Q: What does TASK give for a sheet of Hf2ZrSe4Te2 (Cm) (2 layers) (remark: doubtful)?
A: The ionization potential is 5.11 eV.

Task: estimate the N12-SX result for the (112̄0) facet of Zn₂Cd₂S₃Te (R3m) (8.1 Å thick layer).
Answer: ionization potential 5.88 eV

Q: What does r²SCAN give for the (010) facet of Pb₆Se₅Te (C2/m) (13.1 Å thick layer)?
A: The ionization potential is 4.80 eV.

Task: estimate the GGA-PBEsol result for the (100) surface of CdZn4SSe4 (I-4m2) (8.0 Å film).
Answer: ionization potential 5.61 eV

Q: What does GGA-PBEsol give for the (010) facet of Ca₅SrO₆ (C2/m) (10.3 Å thick layer)?
A: The ionization potential is 3.71 eV.

Task: estimate the r²SCAN result for the (100) facet of YBaNO (Pca2₁) (3.6 Å thick layer).
Answer: ionization potential 2.54 eV

Q: What does GGA-PBEsol give for the (001) facet of K₂RbH₂F (I4/mmm) (8.4 Å thick layer)?
A: The ionization potential is 3.95 eV.

Q: What does HSE06+D3(BJ) give for a sheet of WMoVSe6 (Cm) (1 layer)?
A: The ionization potential is 5.77 eV.

Q: What does r2SCAN+D3(BJ) give for a 2D slab of CdCl2-type cadmium bromide (5-layer-thick film)?
A: The ionization potential is 7.56 eV.

Task: estimate the HSE result for the (010) facet of GeSiN₂O (Cc) (11.3 Å thick layer).
Answer: ionization potential 7.44 eV

Task: estimate the sX-LDA result for the (010) surface of HPbOI (Pnma) (6.3 Å film).
Answer: ionization potential 5.99 eV

Q: What does HISS give for the (100) facet of Bi₂MnMgS₄Br₂ (C2/m) (12.5 Å thick layer) (remark: not the ground state)?
A: The ionization potential is 5.56 eV.

Q: What does rMS-RPBEl give for the (001) surface of K2Na2ThO4 (C2/m) (7.1 Å film)?
A: The ionization potential is 2.36 eV.

Task: estimate the BLYP result for a (100)-cut slab of Ca₄GeS₅ (~9 Å thick, indexed on the ordered crystal's axes, outermost Ca replaced by Cd).
Answer: ionization potential 4.92 eV

Task: estimate the HSE result for the (112̄0) facet of zinc metasilicate (ZnSiO₃) (R3m) (9.4 Å thick layer).
Answer: ionization potential 7.98 eV

Q: What does LDA give for the (010) facet of In₂Ag₂GeO₆ (C2/m) (9.5 Å thick layer)?
A: The ionization potential is 5.01 eV.

Task: estimate the HSE result for the (010) facet of MgSiPAs (Cc) (12.4 Å thick layer).
Answer: ionization potential 5.74 eV

Task: estimate the MGGAC result for a 2D slab of PoHgSe₂ (C2/m) (layer number N = 1).
Answer: ionization potential 5.98 eV

Q: What does r²SCAN give for the (100) surface of Fr2MoOCl5 (I4mm) (14.5 Å film)?
A: The ionization potential is 5.88 eV.

Q: What does r2SCAN+SOC give for the (010) facet of Al₂GaB₂N₅ (Imm2) (7.1 Å thick layer)?
A: The ionization potential is 4.20 eV.

Q: What does HSE give for the (112̄0) facet of TlYSSe (P6₃mc) (8.0 Å thick layer)?
A: The ionization potential is 4.96 eV.

Task: estimate the HSE result for the (11-20) surface of SrGeF (R-3m) (8.1 Å film).
Answer: ionization potential 3.44 eV

Task: estimate the mTASK result for a sheet of LiYI4 (P2/m) (1 layer).
Answer: ionization potential 6.84 eV

Task: estimate the r2SCAN+D3(BJ) result for the (001) surface of alpha-cristobalite GeO2 (P41212) (5.4 Å film).
Answer: ionization potential 8.37 eV